At the r²SCAN+rVV10//rev-vdW-DF2 level, surface-bound NH on the (10-11) facet of ruthenium (cell cross-section 0.93 nm^2) shows a ΔEf per adsorbate at 13.0 nm^-2 vs. NH3(g) and H2(g), mean of -0.19 eV and a ΔEf per adsorbate at 15.1 nm^-2 vs. NH3(g) and H2(g), mean of 0.14 eV.
According to ωB97X-D3(BJ), gaseous ClF (name: chlorine monofluoride) has a distance between the chlorine and fluorine atoms of 1.623 angstrom.
According to PBE0-D3(BJ)/SMD//B3LYP-D4, F⁻-induced Si–N bond scission in Si(NH2)F2-NH2 (a cluster representing silicon nitride) in water (extra explicit waters: 3, etchant: 1 M, mechanism: associative, path: alternative to the lowest found) (remark: this method missed its lab check; ωB97M-V's Si-N barriers are far below those from measured etch rates) has a Δ‡G at 25 °C (greatest increase from the reactants or any preceding local minimum) of 52.5 kJ/mol.
At the LAK on r²SCAN geometries level, an O atom (bonded to 3 In and 1 Ga; 2.75 Å from the defect) at an O vacancy (charge +2; the missing O was bonded to 2 In and 1 Ga; nearest metals In at 2.3 Å, In at 2.5 Å, Ga at 3.0 Å, In at 3.2 Å and Ga at 3.4 Å) in amorphous form of InGaZnO4 (remark: such values missed their lab check; a learned potential made the glass) shows an electric quadrupole coupling constant C_Q of the O-17 nucleus of -2.21 MHz.
According to DFT-HSE06, an O(C) center in 4H-silicon carbide (lowest-energy structure taken separately for each charge) (remark: not checked against measurements) has a relaxation volume (charge state +2, electron reservoir at the VBM) of -1.5 Å³, an Ω_rel for q = +2 with EF at the conduction-band minimum of -0.7 Å³, a dE_f/dε_∥ ((001) biaxial strain, tension positive, charge state +2, EF = E_VBM) of -37 meV/% and a dE_f/dε (uniaxial stress ∥ [100], tensile ε > 0, q = +2, EF = E_VBM) of -15 meV/%.
At the RPBE on r²SCAN geometries level, B on an interstitial site at the deformation-type I2 stacking fault on (0001) in Hf (hafnium) (P6_3/mmc, hexagonal) (remark: not checked against measurements) shows a ΔE_seg, most favourable site in the fault, negative values favouring segregation of -0.454 eV.
At the PBEsol + Boltzmann transport level, delta′-Al3Li (remark: the same calculation in r2SCAN missed its lab check) shows a resistivity due to electron-phonon scattering at 295 K of 4.67 μΩ cm, a resistivity due to electron-phonon scattering at 373 K of 6.17 μΩ cm and a resistivity due to electron-phonon scattering at 673 K of 11.8 μΩ cm.
At the ωB97M-V//PBE0-D3(BJ) level, the gas-phase reaction WCp2H2 + NH3 → WCpH2(NH2) + CpH (remark: not checked against measurements; the saddle lies below the separated products; the barrier from the reactants' complex may be much higher) shows a single-step enthalpy of the transition state relative to separated reactants at 298 K of 200.3 kJ/mol, an apparent Gibbs free energy barrier of the single step at 298 K and 1 bar, relative to infinitely separated reactants of 246 kJ/mol, an apparent Gibbs free energy barrier of the single step at 500 K and 1 bar, relative to infinitely separated reactants of 277 kJ/mol and an apparent Gibbs free energy barrier of the single step at 700 K and 1 bar, relative to infinitely separated reactants of 307 kJ/mol.
At the LAK on r²SCAN geometries level, an O atom (bonded to 3 In; 3.83 Å from the defect) at interstitial H (charge -1; as a hydroxyl; nearest metals In at 2.6 Å, In at 2.7 Å, In at 2.8 Å, In at 2.8 Å and In at 3.1 Å) in amorphous form of In2O3 (remark: such values missed their lab check; a learned potential made the glass; it may ionize in a larger cell; metals trap two of the electrons, and in HSE06 such forms are almost never as stable as charge +1; includes a lasting rearrangement of the glass) shows an electric quadrupole coupling constant C_Q of the O-17 nucleus of 4.28 MHz.
At the LAK on r²SCAN geometries level, a Zn atom (neighbours O at 1.93, 1.95 and 1.98 Å; nearest metal Zn at 2.85 Å; 1.58 Å from the defect) at an O vacancy (charge +1; the missing O was bonded to 1 In and 3 Zn; nearest metals Zn at 1.6 Å, In at 2.1 Å, Zn at 2.1 Å, Zn at 2.5 Å and Zn at 3.1 Å) in amorphous In-Zn oxide (In:Zn = 1:3) (remark: not checked against measurements; a learned potential made the glass; it may ionize in a larger cell; the isotropic part lacks core polarization; this form is never the stable one in HSE06) shows an A_iso(⁶⁷Zn) of 144 MHz, a smallest-magnitude principal value of the ⁶⁷Zn hyperfine tensor of 135 MHz, a principal value of A(⁶⁷Zn) with the second-largest magnitude of 137 MHz and a ⁶⁷Zn hyperfine principal value (largest in magnitude) of 160 MHz.
At the PBE0-D3(BJ)/SMD//B3LYP-D4 level, the aqueous cleavage of the B-N bond of B(NH2)(OH)-NHB(NH2)2 (a cluster model of boron nitride) by OH⁻ (with 3 extra explicit water molecules and 1 M etchant, via an associative route) (remark: this method missed its lab check) shows a Δ‡G at 25 °C (greatest increase from the reactants or any preceding local minimum) of 85.0 kJ/mol and a base-10 logarithm of the per-bond Eyring rate in s⁻¹ at 25 °C and an etchant concentration of 1 mol L⁻¹ of -2.1.
At the transition-state theory on HSE06-D3(BJ)//r²SCAN+rVV10 level, the reaction O-HfCl3* + MeOH → O-HfCl2(OMe)* + HCl (co-reactant's ligand exchange; following O-H* + HfCl4 → O-HfCl3* + HCl; the grafted Hf is bonded to one O and one OH of the surface) on α-cristobalite SiO2(101) terminated by 4.9 non-geminal single silanol groups per nm² (periodic surface cell, 1.63 nm²) (remark: r2SCAN+rVV10 missed its lab check on barriers; the products lie above the transition state) shows a log10 of the rate constant in s⁻¹ from the adsorbed state at 400 °C of 5.5.
According to r²SCAN+rVV10, one HF molecule in amorphous SiCN:H with a hydrogen content of 39 at.% (simulation cell Si36N22C28H54) (activated complex at the bottleneck of one simulation box, ring composition Si13C10N3, nearest atom of the unperturbed glass 2 Å from the center, minimum guest–host separation r(H···H) = 1.58 Å) (remark: the glass is a bond-switching model; for the intact gas, which may also react with the glass) has a net charge of the molecule from Bader analysis of -0.05 e, a guest molecule bond length of 0.941 angstrom, a maximum host-atom displacement of 0.51 angstrom and an E_strain (glass) of 0.13 eV.
At the r²SCAN with HSE06 band edges + a polaron self-interaction correction level, F on O's site in HfO2 (Pca21) (on the 4a site with 3 Hf + 1 O neighbours at a mean 2.21 Å) (remark: a charge may not be stable; such peaks were too low in GaN; this method missed its lab check on levels) shows a luminescence band maximum for radiative capture of a hole by the defect with charge 0 of 4.38 eV.
According to a collision-limit estimate on CCSD(T)//PBE0-D3(BJ) with Lindemann falloff, the gas-phase reaction CH3NCHC(CH2)OH → CH2NCHC(CH2)OH + H (remark: not checked against measurements) has a log10 of an upper bound on the rate constant in s⁻¹ at 300 °C, in 100 Pa of N2 of -15.7.
At the r²SCAN+rVV10 level, monoclinic (P21/c) ZrO2 with La on 12.5% of the cation sites and compensating vacancies on 3.12% of the O sites, with the dopants filling adjacent cation planes in turn, normal to the polar phase's a axis (stress-free, Zr28La4O62 cell) shows an effective coordination number of La of 6.4, a mean bond distance of La to its bonded neighbours of 2.406 angstrom, an effective coordination number of Zr of 6.4, a mean bond distance of Zr to its bonded neighbours of 2.136 angstrom, an effective coordination number of O of 3.2 and a mean bond distance of O to its bonded neighbours of 2.150 angstrom.
According to DFT-PBEsol, Nb4B3C2 (Cmcm) (r2SCAN structure, axes c < a < b) has a ρ₀λ product along a (constant mean free path approximation) of 16.5 ×10⁻¹⁶ Ω m², a ρ₀λ product along b (constant mean free path approximation) of 61.2 ×10⁻¹⁶ Ω m², a ρ₀λ product along c (constant mean free path approximation) of 15.6 ×10⁻¹⁶ Ω m² and a ratio λ/⟨σ⟩ of mean free path to direction-averaged conductivity (constant λ) of 21.2 ×10⁻¹⁶ Ω m².
At the HSE06 (relaxed in HSE06) + transition-state theory with r²SCAN prefactors level, oxygen vacancy in amorphous Ga–Zn–O (Ga:Zn = 1:1) (sample #1, 162 atoms) (remark: a learned potential made the glass; not checked against measurements) shows a log10 diffusion coefficient (cm²/s) of the defect with charge +2 at T = 100 °C of -26.4, a log10 diffusion coefficient (cm²/s) of the defect with charge +2 at T = 200 °C of -20.8, a log10 diffusion coefficient (cm²/s) of the defect with charge +2 at T = 300 °C of -17.2 and a log10 diffusion coefficient (cm²/s) of the defect with charge +2 at T = 400 °C of -14.6.
At the r²SCAN+rVV10 level, one Zr atom on defect-free freestanding single-layer 1T-HfS2 (TS for passing through the sheet) shows a distance from the sheet's mid-plane of 0.66 angstrom, a Zr Bader charge of 1.66 e, a nearest-neighbor Zr–S distance of 2.48 angstrom, a nearest-neighbor Zr–Hf distance of 2.75 angstrom and a deformation energy, E_def, of the 2D sheet of 5.29 eV.
According to PBE0-D3(BJ)//ωB97X-D3(BJ), the process GaOF(g) + e⁻ → GaO(g) + F⁺(g) + 2e⁻ (remark: not checked against measurements) has a thermodynamic threshold (T = 0 K) of 21.92 eV.
According to transition-state theory on r²SCAN+rVV10, trimethoxy(propyl)silane adsorbed on NH2/NH3-terminated AlN(0001), with NH2 on 3/4 and NH3 on 1/4 of the topmost Al atoms (simulation cell cross-section 1.00 nm²) (remark: not checked against measurements; the polar slab has an unscreened field) has an activation energy of non-dissociative desorption at 250 °C (Arrhenius) of 0.72 eV, a log10 of the desorption prefactor of the molecularly adsorbed species in s⁻¹ at 250 °C of 18.2, a log10 of the molecular desorption rate constant in s⁻¹ at 150 °C of 9.6, a log10 of the molecular desorption rate constant in s⁻¹ at 250 °C of 11.3, a log10 of the molecular desorption rate constant in s⁻¹ at 350 °C of 12.4 and a log10 of the molecular desorption rate constant in s⁻¹ at 450 °C of 13.1.
According to PBE0-D3(BJ), the gas-phase reaction PdMe2(PMe3)2 → PdMe2(PMe3) + PMe3 has a R(Pd-P_LG) in the reactant, LG = leaving group of 2.292 angstrom, a cumulative Wiberg-Mayer bond order of the leaving ligand to the remaining fragment of 0.44, a k_rel (relaxed force constant) of the bond undergoing dissociation of 142 N/m, a Q_Bader(L), L = leaving ligand, reactant geometry of 0.24 e and an electronic dissociation energy to unrelaxed fragments of 176 kJ/mol.
At the ωB97M(2)//PBE0-D3(BJ) level, the gas-phase reaction Zr(iPr)(OMe)3 → ZrH(OMe)3 + propene (remark: not checked against measurements) shows a one-step enthalpic barrier at 298 K of 136.3 kJ/mol.
According to r²SCAN+rVV10, polar orthorhombic (Pca2_1) Hf0.5Zr0.5O2, La on 6.25% of cation sites, Ce on 3.12% of cation sites, compensating O vacancies on 1.56% of O sites (zero external stress, random alloy modelled by one Zr15Hf14La2CeO63 SQS) has an average dynamical charge of La, Born (transverse) of 4.30 e, an average dynamical charge of Hf, Born (transverse) of 5.25 e, an average dynamical charge of Zr, Born (transverse) of 5.33 e, an average dynamical charge of Ce, Born (transverse) of 5.45 e and an average dynamical charge of O, Born (transverse) of -2.66 e.
According to transition-state theory on optB88-vdW//r²SCAN+rVV10 (no better than guessing on published processes), the initial uptake of dicarbonyl(methylcyclopentadienyl)(nitrosyl)molybdenum with no inhibitor on bare Mo(110) versus amorphous Si3N4 with 4.3 NH2 and 4.3 NH per nm² (precursor at 10 Pa) (remark: r2SCAN+rVV10 missed its lab check on sticking probabilities; first steps on ideal surfaces, not a film's selectivity; one patch of a glass that a learned potential made; the slab has a lower form; this approach missed its lab check on selectivity; uptake on Mo(110) may be too high) has a log10 of the uptake rate ratio of Mo(110) to Si3N4 at 150 °C of 9.8, a log10 of the uptake rate ratio of Mo(110) to Si3N4 at 250 °C of 9.0 and a log10 of the uptake rate ratio of Mo(110) to Si3N4 at 350 °C of 8.4.
According to DFT-HSE06, a Mn(Mg) center in MgO (magnesium oxide) (Fm-3m, cubic) (lowest-energy structure taken separately for each charge) (remark: the supercell may bias an open shell's anisotropy; not checked against measurements) has a ΔE^f (q = +1, EF = Ev, hydrostatic, ΔV/V0 = -1.5%) of 10 meV, a ΔE^f (q = +1, EF = Ev, hydrostatic, ΔV/V0 = +1.5%) of -10 meV, a formation energy shift for q = +1 at EF = EV under -2% in-plane biaxial strain on (001), energetically preferred orientation of -55 meV, a formation energy shift for q = +1 at EF = EV under +2% in-plane biaxial strain on (001), energetically preferred orientation of -55 meV, a formation enthalpy change of the defect in charge state +1 with uniaxial loading along [110] to -1% strain, preferred orientation, Fermi energy at the valence-band edge of 8 meV and a formation enthalpy change of the defect in charge state +1 with uniaxial loading along [110] to +1% strain, preferred orientation, Fermi energy at the valence-band edge of 26 meV.
According to RPBE, Mn at the Σ5 (210)[001] symmetric tilt grain boundary in fcc Ir (one solute atom per 0.83 nm²) (remark: only its sign in r2SCAN was checked against measurements; the fracture surfaces are metastable) has a Rice-Wang change in work of separation per solute atom, solute at its most stable site on either fracture surface (negative if embrittling) of -0.65 eV.
According to ωB97M-V/SMD//B3LYP-D4, the first transition state in the aqueous cleavage of the Si-C bond of Si(CH2SiH3)F2-CH2SiH3 (a cluster model of SiC or SiCO) by HF2⁻ (3 further explicit waters, etchant at 1 mol/L, associative path; at this point: Si-F forms) has a WBI(Si–C_leaving) of 0.82, a partial charge on the central Si from IAO population analysis of 1.79 e, a q_IAO(leaving C) of -1.10 e and a Wiberg index of the developing Si···F bond of 0.17.
According to HSE06-D3(BJ)//r²SCAN+rVV10 with a CCSD(T) cluster correction, the etch step (*Si)(*SiH)2SiF + HF(g) → (*Si)(*SiH)SiF2 + *SiH2 (HF breaking the Si-Si chain bond) on Si(110), with one H on each top Si atom (1.25 nm² cell) (remark: not checked against measurements) has a reactant adsorption energy (negative if bound) of -0.25 eV and an energy change on forming the product from the separated reactants of -0.33 eV.
According to r²SCAN+rVV10, (2,4-dimethylpentadienyl)(ethylcyclopentadienyl)ruthenium adsorbed on Si0.5Ge0.5(100)-(2×1), with one H on each dimer atom (intact molecule, surface coverage 0.82 nm^-2) (remark: one random arrangement of the alloy) has a sum of the net atomic Bader charges over the adsorbate of 0.00 e and a change in vacuum level on adsorption of -0.49 eV.
According to LAK on r²SCAN geometries, an O atom (of a hydroxyl; neighbours Zn at 2.01 Å (which has 4 O), In at 2.12 Å (5 O); H at 0.971 Å; 0.97 Å from the defect) at interstitial H (charge -1; as a hydroxyl; nearest metals Zn at 2.4 Å, Zn at 2.5 Å, In at 2.7 Å, In at 2.7 Å and In at 3.5 Å) in amorphous In-Zn mixed oxide with a molar In-to-Zn ratio of 5:1 (remark: such values missed their lab check; a learned potential made the glass; it may ionize in a larger cell; metals trap two of the electrons, and in HSE06 such forms are almost never as stable as charge +1; includes a lasting rearrangement of the glass) has an electric quadrupole coupling constant C_Q of the O-17 nucleus of -6.88 MHz and a η (EFG) of 0.45.
According to r²SCAN-D4//ωB97X-D3(BJ), gaseous TiI4 (name: titanium tetraiodide) (remark: not checked against measurements; probably a little low, as the bonds to iodine come out too short) has an electron affinity at the fixed neutral geometry of 2.26 eV and an anion VDE of 2.77 eV.